DFT results

Formula	Space group	Theory	Result
Na3WO4F	#62	hybrid DFT (HSE06)	calculated energy gap 6.36 eV
Mg3PtAl3Si2	#189	DFT (r2SCAN)	real part of the dielectric constant at a wavelength of 633 nm 13; dielectric loss factor ε″ at 633 nm wavelength 34
Ca4Cu2Au5	#10	DFT (r2SCAN)	Ca-3d N(EF) per eV per Ca atom 0.28; Cu-3d N(EF) per eV per Cu atom 0.069; Au-5d N(EF) per eV per Au atom 0.041
Mg2Al2Se5	#164	r²SCAN+rVV10 shifted to the HSE06 gap	calculated optical absorption onset relative to Eg 0.89 eV; direct absorption onset at α = 10 μm⁻¹ 4.13 eV; 589 nm absorption coefficient due to k-conserving transitions 0.00 per μm; ideal solar cell efficiency η (thickness L = 0.5 μm, direct absorption) 7.9 %
HfTa5Nb6	Immm	DFT (r2SCAN)	principal component of the electric field gradient at the hafnium site -2.55 ×10²¹ V/m²; asymmetry parameter of the electric field gradient at Hf 0.25; Hf quadrupolar coupling magnitude 208 MHz; highest ν_NQR(Hf) 44.2 MHz
IrPdGa2	P4/mmm	DFT (r2SCAN)	real part of the dielectric constant at a wavelength of 633 nm 4.0; dielectric loss factor ε″ at 633 nm wavelength 16
TlPdI2Br6	#1	r²SCAN+rVV10	calculated energy gap 0.25 eV
Zr10Bi3Sb3	P-62m	DFT (r2SCAN)	nearest-neighbour Zr–Zr distance 2.83 Å; shortest Zr–Sb bond length 2.88 Å; shortest Zr–Bi bond length 2.99 Å
CuCrSnS4	#74	DFT (r2SCAN)	stiffness matrix element C44 56.0 GPa; stiffness matrix element C55 54.1 GPa; stiffness matrix element C66 33.4 GPa
SrCoAl2	#63	DFT (r2SCAN)	average volume per atom 20.9 Å³/atom
V3O4F2	P21	r²SCAN+U	electron DOS mass mde 12 m₀; effective density of states for electrons at room temperature 1.1e+21 per cm³; spacing of the two lowest conduction bands in the spin channel of the CBM 0.00 eV; exchange splitting between the conduction band minima of the two spin channels 1.24 eV; hole effective mass 8.2 m₀; mdh* 7.6 m₀
MgZr2Al	P4/mmm	DFT (r2SCAN)	ρλ figure of merit along the worst transport axis 41.1 ×10⁻¹⁶ Ω m²
K4CuP2S8	P-1	r²SCAN+rVV10 shifted to the HSE06 gap	n(0) 2.04; ε_inf 4.18; refractive index at a wavelength of 589 nm 2.03; birefringence in the long-wavelength limit 0.177; birefringence at a wavelength of 589 nm 0.402; direct absorption onset at α = 1 μm⁻¹ 1.96 eV
NbCoRuIr	#47	DFT (r2SCAN)	calculated energy gap 0.00 eV
SrMg4Zn	#51	DFT (r2SCAN)	stiffness matrix element C44 31.8 GPa; stiffness matrix element C55 17.5 GPa; stiffness matrix element C66 42.5 GPa
Fr2RbAsI6	#225	r²SCAN+rVV10	occupied I 5p band center relative to the valence band maximum -1.01 eV